Formula & Symmetry & Theory & ΔH$_{f}$ [eV/atom] & experiment \\
\hline
orthorhombic Pd$_{8}$Zn$_{2}$Si & #71 & r²SCAN & -0.42 & - \\
orthorhombic Y$_{2}$Pd$_{2}$Si$_{3}$ & #63 & r²SCAN & -0.96 & - \\
monoclinic Ge$_{3}$SbTe$_{6}$ & #11 & r²SCAN+rVV10 & 0.02 & - \\
monoclinic Rb$_{5}$Zr$_{4}$F$_{21}$ & #4 & r²SCAN & -3.78 & - \\
Ca2LaPaN4 & P2/m & r²SCAN & -1.59 & - \\
trigonal thulium oxyselenide (Tm$_{2}$O$_{2}$Se) & #164 & r²SCAN & -3.50 & - \\
BiPO4 & I41/amd & r²SCAN & -2.06 & BiPO4 (monoclinic, P21/c): formation enthalpy = -1173 kJ/mol \\
hexagonal perovskite Ba$_{8}$CoNb$_{6}$O$_{24}$ & - & r²SCAN+U & -3.21 & - \\
orthorhombic La$_{7}$Co$_{2}$Ga$_{2}$ & #65 & r²SCAN & -0.19 & - \\
CeNiV2O8 & P-3m1 & r²SCAN+U & -2.41 & - \\
orthorhombic V$_{5}$Mo$_{6}$Al & #65 & r²SCAN & -0.10 & - \\
NiPO4 & C2 & r²SCAN+U & -1.69 & - \\
tetragonal Y$_{3}$Ag$_{2}$Zn & #123 & r²SCAN & -0.35 & - \\
tetragonal GdRu$_{2}$SiP & #107 & r²SCAN & -1.08 & - \\
monoclinic Co$_{3}$Ni$_{4}$Ir & #12 & r²SCAN & 0.03 & - \\
tetragonal Ba$_{2}$RhPt$_{3}$Sn$_{4}$ & #115 & r²SCAN & -0.81 & - \\
TaFe & R-3m & r²SCAN & -0.09 & - \\
tetragonal Y$_{2}$Pt$_{3}$CuGa$_{4}$ & #115 & r²SCAN & -0.91 & - \\
orthorhombic TiNi$_{2}$Pt & #63 & r²SCAN & -0.67 & - \\
orthorhombic Y$_{6}$AgSe$_{4}$ & #63 & r²SCAN+rVV10 & -1.56 & - \\
monoclinic barium metavanadate (BaV$_{2}$O$_{6}$) & #14 & r²SCAN & -2.82 & BaV2O6 (C222): formation enthalpy = -2282 kJ/mol (298 K) \\
NaLaZnTe3 & Cmcm & r²SCAN+rVV10 & -1.22 & - \\
cubic Fr$_{2}$CeAgI$_{6}$ & #225 & r²SCAN+U & -1.47 & - \\
orthorhombic Y$_{3}$Ga$_{3}$Ge$_{2}$ & #63 & r²SCAN & -0.75 & - \\